NaCl-type InAs, on the lattice of InP by r²SCAN -> B0 115 GPa; vs expt.: InAs (6-coordinate, Fm-3m): bulk modulus = 40.6 GPa (high-pressure phase)
Sc3PtNi2 [P4/mmm] by HSE06 -> B0 123 GPa
BiSbSeTe2 [C2] by PBEsol -> B0 26 GPa
TaIrCo4 [F-43m] by MACE-MPA-0 (machine-learned potential) -> B0 242 GPa
HgZn3S3Se [P3m1] by Stillinger-Weber (force field) -> B0 78 GPa
MnIrZn4 [Immm] by r²SCAN (remark: not the ground state) -> B0 147 GPa
rock-salt LaS, on the lattice of ThS by MACE-MPA-0 (machine-learned potential) -> B0 114 GPa; vs expt.: unstrained LaS (fcc, Fm-3m): bulk modulus = 83 GPa
Ti2TaNbCo12 [P4/mmm] by SevenNet-0 (machine-learned potential) -> B0 196 GPa
HgCdSeTe [P3m1] by SevenNet-0 (machine-learned potential) -> B0 37 GPa
Hf2C [P-3m1], on the lattice of Ta2C by HSE06 -> B0 266 GPa
PtPd2Au [P4/mmm] by PBEsol -> B0 216 GPa
Nb2WCo5 [Imm2] by MACE-MPA-0 (machine-learned potential) -> B0 217 GPa